Calculated properties

Mn3 S8 Ti3 [R-3m, no. 166] by r2SCAN => fractional change in magnetic moment per fractional change in volume 0.46, K 78.5 GPa